DFT results

Calculations on C₁₆H₂₈Co₂N₂O₂₂P₄ (P1̄, no. 2) with r²SCAN+rVV10 shifted to the HSE06 gap yield a refractive index at long wavelengths of 1.64, an electronic permittivity of 2.70, a refractive index at 589 nm of 1.66, a birefringence at long wavelengths of 0.185, a birefringence at 589 nm of 0.199 and a Abbe number of 45.
Calculations on C18H14O4 (P-1) with r²SCAN+rVV10 shifted to the HSE06 gap yield a refractive index at long wavelengths of 1.83, an electronic permittivity of 3.36, a refractive index at 589 nm of 1.91, a birefringence at long wavelengths of 0.482, a birefringence at 589 nm of 0.581 and a Abbe number of 12.